HSE06+D3 predicts that PbSbO3Cl in #148 has a calculated band gap of 4.01 eV.
HSE06 gives Sr4AsCl5 in Immm a calculated least direct gap of 2.49 eV.
r2SCAN predicts that LiRaAl4O6N in #186 has a volume of 12.2 Å³/atom.
r2SCAN+rVV10 gives Pd4Pb4GeAs in Cm a formation energy of -0.29 eV/atom.
r2SCAN gives La3ThPO5 in #156 a volume of 18.1 Å³/atom.
PBE gives Co2S in #225 a formation energy of -0.19 eV/atom.
r2SCAN predicts that the (0001) surface of Li2SrO2 in P-3m1 has an ionization energy of 4.51 eV.
HSE06 gives TlSbO3 in C2/m a calculated band gap of 3.32 eV.
diode avalanche simulation with ionisation coefficients from HSE06-matched PBE bands and PBE phonons gives 1.4-µm-thick InP doped at 2×10¹⁶ cm⁻³ a breakdown voltage of 57.2 V.
r2SCAN gives Ba2Pd6Cd (0001) in #166 a surface energy of 0.87 J/m2.
VASP (PBEsol with hybrid band edges) predicts that germanium (dopant: gallium, concentration: 10^19.75 atoms/cm³, growth temperature: 800 °C) has a log10 of the holes per cm³ of 19.75, an acceptor level of 0.00817 eV and a supersaturation of -0.507 eV.
r2SCAN predicts that BaHI in P4/nmm has a formation energy of -1.45 eV/atom.
r2SCAN predicts that the (100) surface of TiB in Pnma has a surface energy of 3.80 J/m2.
r2SCAN gives HfCu2Si2 in #63 a volume of 14.3 Å³/atom.
r2SCAN+rVV10 gives a neutral S vacancy in Zr2Sb2S7 in P-3m1 (S-rich) a formation energy of 1.13 eV.
r2SCAN+rVV10 predicts that BaLuPt in #129 has a formation energy of -0.84 eV/atom.
r2SCAN gives W2CS2 in #194 a formation energy of -0.56 eV/atom.
r2SCAN gives the (100) surface of CaAuSn in F-43m a work function of 3.82 eV.
RPBE predicts that the Os(0001) surface at a temperature of 25 °C and a pressure of 100 Pa has a lowest exchange energy with the second layer of 0.00 eV and a barrier of OH + H of 0.80 eV.
r2SCAN gives K3ThSbO6 in R-3c a volume of 17.6 Å³/atom.
PBE predicts that Cs2Pt in #194 has a formation energy of 0.01 eV/atom.
VASP (PBEsol with hybrid band edges) gives GaSb containing 10^18.87 Zn atoms/cm³, grown at 400 °C and anion richness 0.8 (0 = anion-poor, 1 = anion-rich) (remark: in holes, at the solubility limit) a log10 of the doping limit per cm³ of 20.12.
Our DFT code (LDA, charged gate) gives NC|Si2|CN at −3% strain with 20×10¹² holes per cm² a Stark shift of the gap of -1 meV, a gate voltage of -5.59 V and a capacitance-equivalent thickness of 1.63 nm.
r2SCAN predicts that La2AsO2 in #64 has a net magnetic moment of 0.00 μB/atom.